β-Ga2O3 (C2/m) with Hf on 4.17% of the Ga sites (1.6×10²¹ cm⁻³), periodic array of neutral dopants, site beside 6 O, at the undoped r2SCAN lattice, site symmetry m, no spin-orbit coupling
functional: HSE06 on r2SCAN geometries
remark: this method missed its lab check
calculated energy gap change due to doping, between the band edges of host character: -0.043 eV

the Si adatom on Si-terminated fluorite CoSi2(311), ideal cut, lowest-energy termination
functional: PBEsol + transition-state theory with r2SCAN vibrations
remark: the same calculation in r2SCAN missed its lab check on pure metals' adatoms; the vibrations may not be converged with the k-points; this ideal face wouldn't be stable in equilibrium
base-10 logarithm of the defect diffusion coefficient (cm²/s) across [01̄1] at 300 °C: -7.5

gas-phase dissociative electron attachment e⁻ + ZnMe2(PH3) → ZnMe(PH3)⁻ (as loosely held pieces) + CH3
functional: CCSD(T)//ωB97X-D3(BJ)
remark: not checked against measurements
thermodynamic threshold energy at 0 K: 2.29 eV

tricarbonyl(1,3-cyclohexadiene)ruthenium adsorbed on Ru(0001), with a full layer of H in fcc hollows, molecular adsorbate, areal density 0.99 nm⁻²
functional: vdW-DF2
remark: not checked against measurements
ΔE_ads (negative means binding): -0.53 eV

polar Pca2₁ Hf₀.₅Zr₀.₅O₂ containing Sr on 3.12% of cation sites together with compensating O-site vacancies on 1.56% of O sites, (001) thin film under -2% biaxial strain, one quasirandom Zr₁₆Hf₁₅SrO₆₃ supercell
functional: r2SCAN+rVV10
remark: not checked against measurements
mean static relative permittivity at constant strain: 21.7
out-of-plane static dielectric constant at fixed strain: 24.1
mean high-frequency relative permittivity: 4.86
low-frequency dielectric constant along [100], the long axis, at constant strain: 18.9
ε_b at fixed strain (static): 22.0
ε_c at fixed strain (static, polar axis): 24.1

amorphous In-Zn oxide (In:Zn = 1:5), O atom (bonded to 4 Zn; 2.78 Å from the defect) at an O vacancy holding one H (charge -1; as H on metal; the missing O was bonded to 1 In and 3 Zn; nearest metals Zn at 1.8 Å, Zn at 2.2 Å, In at 2.3 Å, Zn at 2.5 Å and Zn at 3.1 Å)
functional: r2SCAN meta-GGA
remark: such values missed their lab check; a learned potential made the glass; it may ionize in a larger cell; metals trap two of the electrons, and in HSE06 such forms are almost never as stable as charge +1; the sign means little, as η is near 1
¹⁷O quadrupole coupling constant (C_Q): 1.81 MHz
quadrupole asymmetry parameter η: 0.96

Cl-terminated Si(001)-(2×1), reaction GeH4(g) + Cl* → H* + GeH3Cl(g) (exchange with a surface group; the two bonds swap partners) at a surface Ge atom next to Ge, 2.36 nm² supercell
functional: r2SCAN+rVV10
remark: not checked against measurements
barrier height referenced to the adsorbed state: 1.41 eV
E_TS − E(separated reactants): 1.27 eV
reverse activation barrier measured from the adsorbed final state: 1.22 eV
max(E_j − E_i) over all states i and later states j of the reaction path, including the desorbed state: 1.41 eV

electron-impact fragmentation of HNSi gas into the cation SiN⁺ and the atomic anion H⁻, parent molecule: iminosilylene
functional: PBE0-D3(BJ)//ωB97X-D3(BJ)
remark: not checked against measurements
thermodynamic threshold energy at 0 K: 14.67 eV

a-In–Ga–Zn–O with cation ratio In:Ga:Zn = 2:1:3, Zn atom (bonded to 4 O; 3.68 Å from the defect) at an O vacancy (charge 0; the missing O was bonded to 2 In and 2 Zn; nearest metals Zn at 1.6 Å, In at 1.7 Å, In at 2.4 Å, Zn at 2.4 Å and Zn at 3.7 Å)
functional: r2SCAN meta-GGA
remark: such values missed their lab check; a learned potential made the glass
⁶⁷Zn C_Q: 19.6 MHz
quadrupole asymmetry parameter η: 0.16

tetragonal Zr₂Au (I4/mmm), relaxed using the r2SCAN functional
functional: r2SCAN + Boltzmann transport with a constant mean free path
remark: this method missed its lab check; the lattice has imaginary phonons at 295 K in one or more functionals
weak-field ordinary Hall coefficient at 295 K with the magnetic field along the a axis: 4.98 ×10⁻¹⁰ m³/C
low-field ordinary Hall coeff. (295 K, B ∥ c, n-type negative): 0.807 ×10⁻¹⁰ m³/C
directional mean of the ordinary Hall coefficient for ω_cτ ≪ 1 at 295 K (R_H < 0 for electrons): 3.59 ×10⁻¹⁰ m³/C

the aqueous reaction S(O)2(OH)(OOH) + SiH2(SiH3)2 → H2SO4 + SiH2(SiH3)(OSiH3), undissociated molecules at 1 mol/L in pure water, no explicit solvent
functional: LC-ωPBE-D3(BJ)/SMD//B3LYP-D4
remark: checked against only a few measurements
G(products) − G(reactants) at 25 °C: -504.8 kJ/mol

In-Ga-O in the amorphous phase (In:Ga at. ratio 2:1), In atom (neighbours O at 2.09, 2.10, 2.12, 2.16 and 2.24 Å; nearest metal In at 3.16 Å; 5.02 Å from the defect) at an O vacancy holding one H (charge 0; as H on metal; the missing O was bonded to 2 In and 1 Ga; nearest metals In at 1.9 Å, In at 2.0 Å, Ga at 2.7 Å, In at 3.4 Å and In at 3.6 Å)
functional: HSE06 on r2SCAN geometries
remark: a learned potential made the glass; it may ionize in a larger cell; this form is never the stable one in HSE06
s-channel spin population in the atom's projector augmented-wave sphere: 0.004 electrons
p-projected spin density integrated over the atomic PAW sphere: 0.002 electrons
d contribution to the atomic spin moment inside the PAW sphere: 0.001 electrons

HfF₄ surface with (100) orientation, reaction Hf* + 4 F* + 4 Sn(acac)2(g) → Hf vacancy + Hf(acac)4(g) + 4 SnF(acac)(g) at a top Hf atom (originally bonded to 6 F), 1.52 nm² supercell
functional: HSE06-D3(BJ)//r2SCAN+rVV10
remark: r2SCAN+rVV10 missed its lab check on which materials etch
overall reaction energy per atom removed: 2.37 eV

HF₂⁻-mediated Ti–O bond scission in the TiO₂ model cluster Ti(OH)₃-OTi(OH)₃ in water, with 3 extra explicit water molecules and 1 M etchant, route where the new group first attaches to the metal
functional: r2SCAN-D4/SMD//B3LYP-D4
remark: this method missed its lab check; the metal has fewer neighbors than in many solids, so may react far more easily than its film; the metal may hold too few waters; ωB97M-V's barriers on metals are below measured ones; forms with a further bridge, which can be much lower, were left out
Gibbs free energy barrier at 25 °C (largest rise from the reactants or any preceding minimum): 40.1 kJ/mol
log10 of the Eyring rate constant per bond (s⁻¹) at 25 °C and 1 M etchant: 5.8

monolayer puckered SnS (free-standing) containing Sb_Sn
functional: r2SCAN+rVV10 + spin-orbit coupling
remark: one charge is never the lowest in HSE06 (negative U); such values missed their lab check
trap level E_t − E_v (0/+): 1.31 eV
donor ionization energy (0/+): 0.48 eV
position of the +1/0 defect transition level relative to E_vac: -3.65 eV
acceptor ionization energy (-/0): 1.19 eV
trap depth E_c − E_t (-/0): 0.59 eV
position of the 0/-1 defect transition level relative to E_vac: -3.77 eV

amorphous In-Ga-Zn oxide (In:Ga:Zn = 5:1:6), Zn atom (bonded to 4 O; 3.19 Å from the defect) at interstitial H (charge -1; as a hydroxyl; nearest metals Zn at 2.5 Å, In at 2.6 Å, In at 2.6 Å, Ga at 2.7 Å and Zn at 2.9 Å)
functional: HSE06 on r2SCAN geometries
remark: such values missed their lab check; a learned potential made the glass; it may ionize in a larger cell; metals trap two of the electrons, and in HSE06 such forms are almost never as stable as charge +1
⁶⁷Zn C_Q: 18.6 MHz

Cu2O (Pn-3m), Na on Cu's site next to interstitial H, charge 0, C1 but nearly Cs symmetry, local vibrational mode: the 3rd highest of 3
functional: r2SCAN meta-GGA
harmonic frequency ω: 758 cm⁻¹

monoclinic Hf₀.₅Zr₀.₅O₂, space group P21/c, doped with zinc (6.25% of cation sites) and containing 3.12% compensating oxygen vacancies, cell and ions relaxed to zero stress, single Hf₁₅Zr₁₅Zn₂O₆₂ SQS cell
functional: HSE06 hybrid DFT
remark: not checked against measurements
calculated energy gap (counting any defect levels): 5.13 eV

CN overlayer on NiAl(110) with both Al and Ni exposed, supercell area of 0.94 nm²
functional: optB88-vdW//rev-vdW-DF2
remark: not checked against measurements; may be far too high, as forms that rebuild the surface were set aside
average formation energy per adsorbate at a coverage of 12.8 nm⁻², relative to gas-phase CH₄, NH₃ and H₂: 3.16 eV

Ta (Im-3m), dissolved W
functional: RPBE on r2SCAN geometries
remark: the same calculation in r2SCAN missed its lab check on differences between solutes
equilibrium activation energy for diffusion by the vacancy mechanism, relative to its most stable site: 4.24 eV

Cl-substituted SnO₂ (P42/mnm, 1.04% of the O sublattice, dopant concentration 5.7×10²⁰ cm⁻³), periodically repeated neutral impurities of C_2v symmetry, r2SCAN lattice of the pure host, spin-orbit coupling not included
functional: TASK on r2SCAN geometries
remark: not checked against measurements; another form is close in energy, and other methods may prefer it
dopant-induced VB edge shift (host-core reference): -0.015 eV
spectral weight retained by the valence band edge: 97 %
Cl contribution to the valence band maximum: 0.3 %
doping-induced conduction band edge shift (aligned at the host cores): -0.032 eV
conduction-band-edge spectral weight after doping: 99 %
percentage contribution of chlorine to the conduction band minimum (CBM): 0.6 %

RuAl (CsCl prototype), Σ3 (112)[11̄0] symmetric tilt grain boundary, Mg on Al site, one segregated atom for every 0.87 nm² of boundary
functional: r2SCAN meta-GGA
remark: not checked against measurements; the host has moments that may be an artifact
ΔE_seg for the lowest-energy segregation site, bulk RuAl substitutional reference (negative = attractive): -0.34 eV

am-SiO₂ with 4.1 F per nm² of surface, ligand transfer F* + SiHCl(CH3)2 → Cl* + SiHF(CH3)2, which hands Cl to a top Si atom (originally bonded to 3 O and 1 F), 1.45 nm² supercell
functional: ωB97M-V//r2SCAN+rVV10 with a CCSD(T) cluster correction
remark: r2SCAN+rVV10 missed its lab check on barriers; one patch of a glass that a learned potential made
E(TS) − E(adsorbed state): 2.02 eV
E_TS − E_separated reactants: 1.52 eV
reverse reaction barrier with the products still adsorbed: 1.68 eV
largest cumulative energy rise from any state to a later one on the reaction and desorption pathway: 2.02 eV

layered hexagonal (held flat) AlN with Mg on 4.17% of the cation sites and Ti on 4.17% of the cation sites, stress-free, one quasi-random Al44Mg2Ti2N48 cell
functional: r2SCAN+rVV10
remark: not checked against measurements
unit-cell parameter a: 3.308 angstrom
cell parameter c: 4.146 angstrom